Simulation summary

According to r2SCAN on HSE06 geometries, a Ge dopant on a Ga site adjacent to a Li dopant on a Ga site (Ge_Ga–Li_Ga) in α-GaN (charge +1, spin 1, about C1 symmetry, nucleus: Ga with 4 N at 1.92 to 1.95 Å, 3.88 Å from the atom with the most spin) (remark: the isotropic part lacks core polarization; in a test radical the isotropic part was over 25% off the all-electron value) has a gallium-69 contact hyperfine constant of -51.8 MHz and an anisotropic part (A∥ − a_iso)/2 of the ⁶⁹Ga hyperfine interaction of 0.99 MHz.
According to r2SCAN meta-GGA, a Zn atom (bonded to 4 O; 3.24 Å from the defect) at an O vacancy (charge 0; the missing O was bonded to 1 In and 2 Zn; nearest metals In at 1.3 Å, Zn at 1.7 Å, Zn at 2.7 Å, Zn at 2.8 Å and Zn at 3.2 Å) in non-crystalline In–Ga–Zn oxide with [In]:[Ga]:[Zn] = 5:1:6 (remark: such values missed their lab check; a learned potential made the glass; includes a lasting rearrangement of the glass; the sign means little, as η is near 1) has a zinc-67 quadrupolar coupling C_Q of 37.5 MHz and an asymmetry parameter η of the electric field gradient tensor of 0.94.
According to rev-vdW-DF2, the reaction Ni(tmeda)Cl2* + Al(C2H5)3* → Ni(tmeda)Cl* + Al(C2H5)3Cl* on Al-terminated NiAl(100) (tmeda: tetramethylethylenediamine) (remark: this method puts whole depositions too far uphill) has a reaction energy with each species adsorbed separately of -0.22 eV.
At the r2SCAN+rVV10 level, the reaction Si-O + HBr → Si-Br + H-O of one molecule with one Si-O bond in a-SiOC (9 at.% C, H-free, Si₄₂C₁₀O₆₄ supercell) (single site chosen for a low-energy transition state: bond length 1.68 Å, Si under attack with 3 O and 1 C neighbors, departing O with 2 Si neighbors and a bond angle of 125°) (remark: the glass is a bond-switching model) shows a ΔZPE of the pre-reaction complex (vs. free molecule + bare glass) of 0.04 eV, a zero-point energy correction to the transition-state energy relative to the free gas and the empty glass of 0.05 eV and a change in zero-point energy on reaction (from the free molecule and the empty glass) of 0.15 eV.
At the r2SCAN with a full core hole level, an O atom (neighbours Ga at 1.84 Å (which has 4 O), Ga at 1.86 Å (4 O), In at 2.16 Å (5 O); 3.61 Å from the defect) at an O vacancy (charge +2; the missing O was bonded to 1 In and 2 Ga; nearest metals Ga at 1.8 Å, In at 1.9 Å, Ga at 2.9 Å, Ga at 3.2 Å and In at 3.7 Å) in non-crystalline In-Ga oxide of metal composition In:Ga = 1:1 (broadening of 1 eV, energy axis shifted so the ZnO peak matches experiment) (remark: such values missed their lab check; a learned potential made the glass) shows an onset energy of the oxygen K-edge NEXAFS spectrum at the 0.25 Mb level of 532.42 eV, an O K-edge absorption centroid position in the 528–548 eV window of 538.82 eV, a position of the 1st of 3 absorption peaks at the O K edge of 534.0 eV, a hν at the 2nd of 3 O K-edge absorption maxima of 537.2 eV and an energy position of peak 3 of 3 in the O K-edge absorption spectrum of 539.4 eV.
At the r2SCAN+rVV10 level, the reaction HBr(g) → Br(surface) + 1/2 H2(g) on clean Pd(111) surface after uptake of 5.1 Br atoms/nm² (A = 0.79 nm² per surface cell) (remark: this method missed its lab check; its electronic state is in doubt; r2SCAN+rVV10's magnetism here may be an artefact) shows a mean reaction energy between zero coverage and this coverage of -1.56 eV.
According to r2SCAN meta-GGA, interstitial Ta in ZrSi2 [Cmcm] (remark: not checked against measurements) has a solution energy of Ta relative to bulk Ta of 2.61 eV.
According to rev-vdW-DF2, the surface reaction N₂H₄(ads) + F(ads) → NH₂NH(ads) + HF(ads) on Rh(111) bearing 9.9 preadsorbed F per nm² (lateral cell area: 1.01 nm²) (remark: not checked against measurements; an adsorbed state may be short-lived) has a reaction energy with each species adsorbed separately of -0.15 eV.
At the HSE06 on r2SCAN geometries level, an O atom (bonded to 1 In and 2 Ga; 1.74 Å from the defect) at interstitial H (charge -1; as a hydroxyl; nearest metals In at 2.5 Å, Ga at 2.6 Å, Ga at 2.6 Å, In at 3.0 Å and Ga at 3.2 Å) in amorphous In-Ga oxide (In:Ga = 1:5) (remark: such values missed their lab check; a learned potential made the glass; metals trap two of the electrons, and in HSE06 such forms are almost never as stable as charge +1) shows a C_Q (e²qQ/h) of ¹⁷O of 4.05 MHz.
At the level of a mean-field microkinetic model on r2SCAN+rVV10//rev-vdW-DF2 (worse than guessing on published processes), thermal ALD TiSi₂ on an Si-terminated C49-TiSi₂ (021) substrate (a < c < b axis convention), with a TiF₄ dose followed in turn by Si₂Cl₆ and H₂ doses (doses: 10 Pa for 2 s then 100 Pa for 10 s then 100 Pa for 10 s, with 5 s purges) (remark: this model missed its lab check; some by-products' volatility is assumed; no growth of TiSi2; that may be false, as this functional puts deposition too far uphill; the outcome rests on a by-product's vapour pressure, which is very unsure) shows a net Si loading per cycle at T = 400 °C of -0.049 atoms/nm² and a net Ti loading per cycle at T = 400 °C of -0.025 atoms/nm².
At the r2SCAN+rVV10 level, a C atom (in C2H5Ga; bonded to 2 H, C and Ga) of reacted GaEt3 (split into C2H5Ga (on N) and 2 × C2H5 (on Si)) on bare (0001) β-Si₃N₄ (adsorbed at an areal density of 0.67/nm²) (remark: the surface is metastable, as it has a lower form; other products may be lower) shows an interatomic distance between bonded C and H atoms of 1.09 Å, a C–C bond length of 1.51 Å, an interatomic distance between bonded C and Ga atoms of 2.00 Å and a z − z(top heavy atom of the adsorbate-free surface) of 2.2 Å.
According to r2SCAN meta-GGA, the N interstitial (Nᵢ) in Ag [Fm-3m, no. 225] (most stable position, N coordination: 6 Ag) has a d_min(N-Ag) of 2.20 Å and a distance from N to the nearest ideal Ag lattice site of 2.05 Å.
At the r2SCAN+rVV10 level, N-covered RuAl(110) at a coverage of 8.0 N atoms/nm², starting from the clean surface (A = 1.00 nm² per surface cell) (remark: a rebuilt layer, which a real surface needn't reach; from a provisional projection; r2SCAN+rVV10's magnetism here may be an artefact) shows an ICOHP_avg,after of retained Al–Ru back bonds for surface Al coordinated by 2 added N of -1.58 eV.
At the r2SCAN+rVV10 level, a bilayer of GaSe-type Ga2SSe (S-Ga-Ga-Se from the bottom) on PtSe2 in AbC AbbA stacking (stacking notation starts at the bottom, capitals mark anions, common in-plane lattice imposed on the layers) (remark: not checked against measurements) shows an E_VBM relative to the top-surface vacuum level, at k = Γ + 0.21(K − Γ) of -5.484 eV, a VBM weight on layer 1 from the bottom of 72 %, a VBM weight on layer 2 from the bottom of 28 %, a conduction band edge position Ec relative to the upper vacuum level, at 0.48 of the way from the zone center to M of -3.996 eV, a layer-resolved CBM weight (layer 1, numbered bottom to top) of 96 % and a layer-resolved CBM weight (layer 2, numbered bottom to top) of 4 %.
At the r2SCAN+rVV10 level, the ligand transfer F* + SnCl4 → Cl* + SnFCl3, which hands Cl to a top Hf atom (originally bonded to 6 F) on HfF4(100) (1.52 nm² cell) (remark: not checked against measurements) shows a reactant adsorption energy before reaction (negative means binding) of -0.80 eV, an E_rxn, isolated reactants to isolated products of 0.56 eV, a ΔE_rxn (separated reactants → adsorbed products, before desorption) of -0.43 eV and an energy of the desorbed gaseous product relative to its adsorbed state of 0.99 eV.
At the HSE06 ΔSCF on r2SCAN+rVV10 geometries level, an F atom (bonded to C; F-C 1.37 Å; one of 3 alike) of intact adsorbed hexafluoroacetylacetone (enol) on clean (100) surface of MgO (adsorbed at an areal density of 0.71/nm²) (remark: its lab check passed, but had no case like this; at best metastable, as a reacted form is lower; a bond of the surface opens) shows a F 1s BE (vs. E_vac of the adsorbate-free surface, one-point calibration to experiment) of 692.19 eV.